DFT results

| Formula | Space group | Method | Result |
|---|---|---|---|
| LaZr intermetallic | Pbcm | r²SCAN | ε$_2$ at 0.5 eV excluding the intraband (Drude) term 86; ε$_2$ at 0.75 eV excluding the intraband (Drude) term 70; ε$_2$ at 1 eV excluding the intraband (Drude) term 60; ε$_2$ at 1.25 eV excluding the intraband (Drude) term 43; ε$_2$ at 1.5 eV excluding the intraband (Drude) term 37; ε$_2$ at 2 eV excluding the intraband (Drude) term 26 |
| Au2 Br3 Cl1 | P$\bar{1}$ | r²SCAN+rVV10 | electric field gradient V$_{zz}$ at Cl 29.4 ×10²¹ V/m²; chlorine electric field gradient (EFG) asymmetry parameter 0.06; magnitude of C$_Q$(Cl) 58.0 MHz; highest-frequency Cl NQR line 29.0 MHz |
| MgPt7Ge2 | I4/mmm | r²SCAN | density of states at the Fermi level with spin-orbit coupling 0.52 per eV per atom |
| Cs2 S3 Se1 Y2 | P3m1 | HSE06 | calculated direct band gap 3.51 eV; bandgap calculated with spin–orbit coupling (SOC) 2.62 eV; calculated direct band gap with SOC 3.46 eV |
| BaIrGe2 | Cmcm | r²SCAN | ε$_2$ at 3 eV excluding the intraband (Drude) term 8.0; ε$_2$ at 5 eV excluding the intraband (Drude) term 7.4 |
| Gd1 O13 Pb4 Sb3 | R3m | r²SCAN shifted to the HSE06 gap | refractive index for 589 nm light polarised normal to the c axis 2.26; c-axis refractive index at 589 nm 2.27 |
| WMo$_5$ intermetallic | C2/m | r²SCAN | 5d orbital population per W atom (occupied states) 4.8; normalized first moment of the occupied W 5d projected density of states about E$_F$ -3.10 eV; 4d orbital population per Mo atom (occupied states) 5.2; normalized first moment of the occupied Mo 4d projected density of states about E$_F$ -3.01 eV |
| calcium palladium telluride CaPdTe | P6$_3$/mmc | r²SCAN | formation enthalpy -1.21 eV/atom |
| C$_{12}$H$_{12}$N$_2$O$_5$S | P$\bar{1}$ | r²SCAN+rVV10 | m$_e$* 6.10 m_0 |
| Ta5Mo4Pd | P4/mmm | r²SCAN | reflectance (λ = 450 nm) 51 %; reflectance (λ = 550 nm) 56 %; reflectance (λ = 633 nm) 60 %; reflectance (λ = 650 nm) 60 % |
| TaCuZn$_2$ intermetallic | P4mm | r²SCAN | volume 14.2 A^3/atom |
| cerium indium plutonium selenide CeIn$_2$PuSe$_4$ | P2/m | HSE06 | calculated band-gap energy 1.50 eV |